Calculations on the etch step (*Si)3SiH + I(g) → (*Si)3Si• + HI(g) (I• taking H) on Si(111) surface with each topmost Si atom bonded to one H atom (1.15 nm² cell) with r2SCAN+rVV10 yield a change in the cell's outward dipole (after the step, with any gaseous product gone, from the surface before the step) of 0.00 e Å.
With r2SCAN+rVV10, we obtain for the etch step (*Ge)2(*GeH)GeH + H2(g) → (*Ge)2GeH2 + *GeH2 (H2 breaking the Ge-Ge dimer bond) on Ge(100)-(2×1):H with one H per dimer atom (1.28 nm² cell) a change in the cell's outward dipole (at the transition state, from the surface before the step) of 0.03 e Å and a change in the cell's outward dipole (with the products adsorbed, from the surface before the step) of 0.00 e Å.